VF$_{3}$ (P2$_{1}$/c) was studied in r²SCAN, where its largest site-resolved magnetic moment equals 1.52 μ_B, its magnetisation μ$_{0M}$ equals 0.47 T and its E(lowest non-FM order) − E(FM) equals 10 meV per magnetic atom. KLiCrO4 (P63) was studied in r²SCAN, where its magnetic moment equals 0.00 Bohr magnetons per atom. Hg$_{2}$ReF$_{6}$ (C2/m) was studied in r²SCAN, where its D$_{calc}$ equals 7.73 g/cm^3 and its atomisation energy per atom equals 3.40 eV/atom. Within r²SCAN, Co$_{2}$Ni$_{4}$B$_{3}$ (I4/mcm) is found to have a largest site-resolved magnetic moment of 1.47 μ_B, a magnetisation μ$_{0M}$ of 0.00 T, an abs((N_↑ − N_↓)/(N_↑ + N_↓)) at E$_{F}$ of 0.0 % and an E(lowest non-FM order) − E(FM) of -25 meV per magnetic atom. Li7Ce2Co2 (Cmmm) was studied in r²SCAN, where its enthalpy of formation equals 0.01 eV/atom. Li3Mn2ZnP3 (Imm2) was studied in r²SCAN+rVV10, where its volume equals 16.0 Å³ per atom. PbS (R3m) was studied in r²SCAN, where its enthalpy of formation equals -0.54 eV/atom. When PbS (Fm-3m) is measured, the formation enthalpy is -100.4 kJ/mol, or -0.5203 eV/atom (298 K). Within r²SCAN, Au$_{2}$InAl$_{2}$ (P$\bar{3}$m1) is found to have a magnetic moment of 0.00 Bohr magnetons per atom.